Simulation summary

compound, space group, system, theory, remark, result
Ca2Pd3Ge, R-3m, -, HSE06, not checked against measurements, ballistic conductance per area (across the (0001) plane) 0.350 ×10¹⁵ S/m²; ballistic conductance per area (across the (10-10) plane) 0.238 ×10¹⁵ S/m²; ballistic conductance per area (across the (11-20) plane) 0.239 ×10¹⁵ S/m²; ballistic conductance per area (across the (10-11) plane) 0.252 ×10¹⁵ S/m²; ballistic conductance per area (mean over all planes) 0.284 ×10¹⁵ S/m²
the gas-phase reaction AlH3(thf) → AlH3 + THF, -, thf: tetrahydrofuran, a collision-limit estimate on ωB97M(2)//PBE0-D3(BJ), not checked against measurements, log10 of an upper bound on the high-pressure rate constant in s⁻¹ (200 °C) 5.9; log10 of an upper bound on the high-pressure rate constant in s⁻¹ (300 °C) 7.9; log10 of an upper bound on the high-pressure rate constant in s⁻¹ (400 °C) 9.3
amorphous In-Ga-Zn oxide (In:Ga:Zn = 2:1:1), -, "O atom (bonded to 1 Ga and 2 Zn at 1.81 to 1.91 Å), defect-free, quenched sample 7", r2SCAN with semicore states, such values missed their lab check; a learned potential made the glass, quadrupole coupling C_Q of ¹⁷O 4.75 MHz
anatase phase of TiO2, -, "film orientation: (112), biaxial strain: -2%, space group: C2/c, axes: ideal anatase cell with a ≤ b", PBEsol on r2SCAN+rVV10 geometries, not checked against measurements, mean Born effective charge of Ti along a 6.57 e; mean Born effective charge of Ti along b 6.57 e; mean Born effective charge of Ti along c 5.71 e; mean Born effective charge of O along a -3.29 e; mean Born effective charge of O along b -3.29 e; mean Born effective charge of O along c -2.86 e
Ti3B4, Immm, r2SCAN-optimized geometry with lattice parameters a < b < c, PBEsol, -, ballistic conductance per area (across the (001) plane) 0.410 ×10¹⁵ S/m²; ballistic conductance per area (across the (100) plane) 0.723 ×10¹⁵ S/m²; ballistic conductance per area (across the (010) plane) 0.425 ×10¹⁵ S/m²; ballistic conductance per area (across the (110) plane) 0.623 ×10¹⁵ S/m²; ballistic conductance per area (across the (101) plane) 0.713 ×10¹⁵ S/m²; ballistic conductance per area (across the (011) plane) 0.429 ×10¹⁵ S/m²
"freestanding HfO2 membrane with (100) faces and 6 cation layers, derived from the antipolar orthorhombic Pbca polymorph", -, "Miller indices referred to a 10.0 × 5.2 × 5.0 Å cell, 3 H2O adsorbed per 26 Å² surface cell on each side", r2SCAN+rVV10, not checked against measurements, surface stress along the cell's 5.04 Å edge (positive if tensile) -1.31 N/m; surface stress perpendicular to the cell's 5.04 Å edge (positive if tensile) -1.84 N/m; magnitude of the shear surface stress along the cell's 5.04 Å edge 0.07 N/m
O-substituted wurtzite Al0.67Sc0.33N (anion-site fraction 12.5%) with compensating cation vacancies (cation-site fraction 4.17%), -, "no applied stress, one SQS realization with cell contents Al30Sc16N42O6, uniformly poled (one domain)", HSE06, the same calculation in r2SCAN+rVV10 missed its lab check, "piezoelectric constant d33 22.6 pm/V; piezoelectric constant d31 -7.8 pm/V; piezoelectric constant d15 -2.1 pm/V; piezoelectric constant d33,f of a clamped film (along c) 12.93 pm/V"
clean Ru(0001) surface, -, "surface Ru atom (bonded to 9 Ru, and to I of the adsorbate; level with the adsorbate-free surface's top heavy atom; one of 8 alike) beside intact adsorbed HfI4, at a coverage of 0.99/nm²", r2SCAN ΔSCF on r2SCAN+rVV10 geometries, "its lab check passed, but had no case like this; partly dissociated, with a bond stretched by over 18%", "core-level Ru 3d5/2 binding energy (from the Fermi level, calibrated to one measured line) 279.65 eV; core-level Ru 3d5/2 binding-energy shift (relative to the substrate's own line) -0.35 eV; initial-state part of the Ru 3d5/2 shift (relative to the substrate's own line) -0.31 eV; final-state (screening) part of the Ru 3d5/2 shift (relative to the substrate's own line) -0.04 eV"
gas-phase reaction SiH3(NEt2) → SiH3(NHEt) + C2H4, -, -, PBE0-D3(BJ), not checked against measurements, activation enthalpy at 298 K (one step) 280.2 kJ/mol; activation entropy at 298 K and 1 bar (one step) -5 J/(mol K)
polar orthorhombic ZrO2 with both Sn substitution (6.25% of cation sites) and uncompensated O-site vacancies (1.56% of O sites), -, "σ = 0, Zr30Sn2O63 SQS (one configuration), homogeneous P reversal through P4_2/nmc", r2SCAN+rVV10, not checked against measurements, "switching barrier 39.3 meV per formula unit; energy of the reversed state relative to the start, with the dopants left in place 28.0 meV per formula unit; spontaneous polarization (half the charge switched along c) 47.7 μC/cm²"
O vacancy near the interface of HfO2/SiO2 on Si(001) (model 2), -, "0.8 Å into the amorphous SiO2 from interface 1, the upper (001) face of Si against SiO2, total charge 0, reaction: Si-Si + H2O → Si-OH + H-Si", HSE06 + transition-state theory with a kT/h prefactor, one path at one site in one model; not checked against measurements, log10 of the zero-point-corrected forward rate per second (at 125 °C) 0.3; log10 of the zero-point-corrected forward rate per second (at 400 °C) 5.7; log10 of the zero-point-corrected reverse rate per second (at 125 °C) -22.3; log10 of the zero-point-corrected reverse rate per second (at 400 °C) -7.7
sinoite (disilicon dinitride oxide), -, phosphorus dopant on an oxygen site, HSE06, not checked against measurements, zero phonon line (electron capture at charge 0) 3.63 eV; relaxation energy (electron capture at charge 0) 0.88 eV; mean phonon energy (electron capture at charge 0) 76 meV; lower bound on the Huang Rhys factor (electron capture at charge 0) 11.6; classical barrier to nonradiative capture (electron capture at charge 0) 2.14 eV; emission peak if radiative (electron capture at charge 0) 2.75 eV
gaseous GaH2(OtBu), -, name: (tert-butoxo)dihydridogallium, CCSD(T)//ωB97X-D3(BJ), not checked against measurements, vertical ionization energy 9.94 eV; adiabatic ionization energy 9.15 eV; adiabatic electron affinity 0.23 eV; anion vertical detachment energy 1.12 eV
hydrogenated amorphous silicon carbide (SiC:H) with 42% H (modelled as Si40C44H60), -, "reaction Si-Si + HF → Si-F + H-Si of one molecule with one Si-Si bond, at one 2.4 Å bond picked for a low transition state, with the attacked Si bonded to 3 C and 1 Si, and the leaving Si to 3 C and 1 Si at angles of 96°, 101° and 118° to the bond, in the product", r2SCAN+rVV10, the glass is a bond-switching model, Bader charge of the attacked Si 2.94 e; Bader charge of the leaving Si 2.72 e; Bader charge of the molecule's F -0.89 e; Bader charge of the transferred H -0.68 e
fcc Ir(111) / one sheet of h-BN / fcc Ir(111) junction, -, "listed from the bottom up, matched at 13:16:13 surface cells, strained by up to 1.2%, each crystal's close-packed rows turned from the last one's by 14° then 14°, the two leads twinned, taking the sheet's zigzag rows", PBEsol + Landauer transport, the same calculation in r2SCAN missed its lab check on sharp joins of pure metals; an idealized interface, specific resistance 5.09 fΩ m²; mean electron reflection probability 90.6 %; Landauer conductance per area 0.1780 ×10¹⁵ S/m²
the gas-phase reaction ZnH(vinyl) → ZnH2 + C2H2, -, -, PBE0-D3(BJ), not checked against measurements, activation enthalpy at 298 K (one step) 229.6 kJ/mol; activation entropy at 298 K and 1 bar (one step) -1 J/(mol K)